Calculated properties

With r2SCAN meta-GGA, we obtain for rhombohedral Zr2V3Ru in R-3m a V NQCC (absolute value) of 1.79 MHz, a frequency of the uppermost V NQR line of 0.383 MHz, a V_zz(Ru) of 5.64 ×10²¹ V/m², an EFG asymmetry (Ru) of 0.03, a Ru NQCC (absolute value) of 62.8 MHz and a frequency of the uppermost Ru NQR line of 18.8 MHz. With r2SCAN meta-GGA, we obtain for trigonal NbV8Mo3 in P3m1 a DOS at the Fermi level of 0.60 per eV per atom. With r2SCAN meta-GGA, we obtain for ZrNb3C4 in Cmmm a mean atomic volume of 11.7 A^3/atom. With r2SCAN meta-GGA, we obtain for tetragonal La2Pd3AuZn4 in P-4m2 a mean atoms-in-molecules (AIM) basin volume for La of 22.5 Å³, a mean atoms-in-molecules (AIM) basin volume for Pd of 22.5 Å³, a mean atoms-in-molecules (AIM) basin volume for Au of 23.5 Å³ and a mean atoms-in-molecules (AIM) basin volume for Zn of 15.2 Å³. With r2SCAN+rVV10, we obtain for monoclinic TlPrP2S7 in P21/c a C11 of 43.6 GPa, a C12 of 18.2 GPa, a C13 of 17.7 GPa, a C22 of 43.7 GPa, a C23 of 20.6 GPa and a C33 of 68.5 GPa. With r2SCAN meta-GGA, we obtain for monoclinic Ca3Au2Sn4 in C2/m a σ_abs/V for a small spherical nanoparticle in water at λ = 400–700 nm of 15 μm²/μm³ and a σ_abs/V for a small spherical nanoparticle in water at λ = 700–1350 nm of 5.0 μm²/μm³. Calculations on HfNb2Ru5B2 in Cmmm with r2SCAN meta-GGA yield an optical dielectric constant (real part, 633 nm) of 23 and an imaginary relative permittivity (2nk) at 633 nm of 33. Calculations on trigonal PbHgTeO6 in P-31c with r2SCAN meta-GGA yield a V_zz(Pb) of 22.3 ×10²¹ V/m², an EFG asymmetry (Pb) of 0.00, a V_zz(Te) of 3.94 ×10²¹ V/m², an EFG asymmetry (Te) of 0.00, a V_zz(O) of -12.1 ×10²¹ V/m² and an EFG asymmetry (O) of 0.65.